Compound, Symmetry, System, measured, Theory, Result
distorted-rutile NbO2, I41/a, -, "density 5.9 g/cm³ (single crystal, 293 K), cohesive energy 6.9272 eV per atom (tetragonal, 0 K)", r2SCAN, density 5.88 g/cm³; energy above competing phases -20 meV/atom; cohesive energy 6.83 eV/atom
cubic Rb3Bi, Fm-3m, -, "density 4.27 g/cm³ (cubic, X-ray density)", r2SCAN+rVV10, density 4.40 g/cm³; energy above competing phases -97 meV/atom; cohesive energy 1.74 eV/atom
Cu3Al, Pmmn, -, -, r2SCAN, density 7.50 g/cm³; energy above competing phases -2 meV/atom; cohesive energy 4.02 eV/atom; states at Fermi level 0.32 per eV per atom
ZnAl2GeN4, Pmn21, -, -, r2SCAN, density 4.73 g/cm³; energy above competing phases -3 meV/atom; cohesive energy 4.95 eV/atom
BaAgIn4, Cmcm, -, -, r2SCAN+rVV10, density 7.30 g/cm³; energy above competing phases 54 meV/atom; cohesive energy 3.03 eV/atom; states at Fermi level 0.31 per eV per atom
Ca3FeRhO6, R-3c, -, -, r2SCAN, density 4.79 g/cm³; energy above competing phases 15 meV/atom; cohesive energy 5.42 eV/atom
Ca2FeO4, Cmce, -, -, r2SCAN, density 4.04 g/cm³; energy above competing phases -5 meV/atom; cohesive energy 5.44 eV/atom; states at Fermi level 0.12 per eV per atom
Co3AuSb12, R-3, -, -, r2SCAN+rVV10, density 7.81 g/cm³; energy above competing phases 49 meV/atom; cohesive energy 3.31 eV/atom; states at Fermi level 0.43 per eV per atom
GeSiTe3, R3, -, -, rev-vdW-DF2, density 4.90 g/cm³; energy above competing phases 62 meV/atom
Al2SbAs, P-4m2, -, -, r2SCAN+rVV10, density 4.03 g/cm³; energy above competing phases 37 meV/atom; cohesive energy 3.72 eV/atom
Lu3CuO6, P-1, -, -, r2SCAN+U, density 9.32 g/cm³; energy above competing phases 34 meV/atom
Ba3Si6O9N4, P3, -, -, r2SCAN, density 4.18 g/cm³; energy above competing phases -14 meV/atom; cohesive energy 6.22 eV/atom
LaPtGeSi, Cmcm, -, -, r2SCAN, density 8.87 g/cm³; energy above competing phases -52 meV/atom; cohesive energy 5.64 eV/atom; states at Fermi level 0.32 per eV per atom
KCuHfS3, Cmcm, -, -, r2SCAN+rVV10, density 5.01 g/cm³; energy above competing phases -91 meV/atom; cohesive energy 4.98 eV/atom
Sc3ZrN4, Cmmm, -, -, r2SCAN, density 5.08 g/cm³; energy above competing phases -1 meV/atom; cohesive energy 6.77 eV/atom; states at Fermi level 0.15 per eV per atom
YMgGa, P-62m, -, -, r2SCAN, density 4.51 g/cm³; energy above competing phases -52 meV/atom; cohesive energy 3.48 eV/atom; states at Fermi level 0.11 per eV per atom
CaErTe2, R-3m, -, -, r2SCAN+rVV10, density 6.50 g/cm³; energy above competing phases 27 meV/atom; states at Fermi level 0.40 per eV per atom
MgTe, F-43m, -, "MgTe (phase not stated): cohesive energy 2.96 eV per atom (heats of formation); MgTe (wurtzite, P63mc): density 3.85 g/cm³", r2SCAN, density 3.73 g/cm³; energy above competing phases -524 meV/atom; cohesive energy 3.05 eV/atom
Sc2V3O8, C2/m, -, -, r2SCAN, density 4.14 g/cm³; energy above competing phases 82 meV/atom; cohesive energy 6.48 eV/atom; states at Fermi level 0.27 per eV per atom
Co7Ge, Pmm2, -, -, r2SCAN, density 9.15 g/cm³; energy above competing phases 54 meV/atom; cohesive energy 4.59 eV/atom; states at Fermi level 0.66 per eV per atom
BeSnSb2, I-42d, -, -, r2SCAN+rVV10, density 5.54 g/cm³; energy above competing phases -18 meV/atom; cohesive energy 3.26 eV/atom
ordered HgSe0.75S0.25, P-43m, -, -, r2SCANh, density 7.84 g/cm³; energy above competing phases 11 meV/atom
BiNiTe, Pmn21, -, -, PBEsol, density 9.68 g/cm³; energy above competing phases -17 meV/atom; states at Fermi level 0.59 per eV per atom
NdCrB4, Pbam, no spin, -, r2SCAN, density 6.38 g/cm³